Simulation summary

Rb2NaMnO4 (010) (P21/m), 5.9 Å thick by HSEsol -> net magnetic moment 0.25 μB per atom
CaFe2SiP (100) (I4mm), 5.8 Å thick by WC -> net magnetic moment 0.52 μB per atom
Fe3B (Pnma) by HSE12s -> net magnetic moment 2.03 μB per atom
PdNi7 (R-3m) by optPBE-vdW -> net magnetic moment 0.58 μB per atom
Ti2MoCo (P4/mmm) by LAK -> net magnetic moment 0.15 μB per atom
Mn3Ge (R-3m) by r²SCAN+rVV10 -> net magnetic moment 2.32 μB per atom [measured: Mn3Ge (D0_22, I4/mmm): saturation moment per atom 0.23 μB (298 K, composition Mn3.4Ge)]
HfVS2Se2 (Cm), atomically thin sheet, 2L by rVV10 -> net magnetic moment 0.18 μB per atom
Rh4Co (110) (I4/m), 8.3 Å thick by HSE -> net magnetic moment 1.54 μB per atom